Computed values

Pd(111) (clean surface), surface Pd atom (bonded to 2 H and 9 Pd, and to Si of the adsorbate; 0.2 Å above the adsorbate-free surface's top heavy atom) beside reacted SiH4 (split into SiH (on Pd) and 3 × H (on Pd)), coverage 0.95 per nm² by RPBE ΔSCF on r2SCAN+rVV10 geometries (remark: its lab check passed, but had no case like this; other products may be lower) → E_B(Pd 3d5/2) (E_F = 0, calibrated to one experimental line) 336.11 eV, Pd 3d5/2 chemical shift referenced to the substrate's own Pd 3d5/2 line 1.02 eV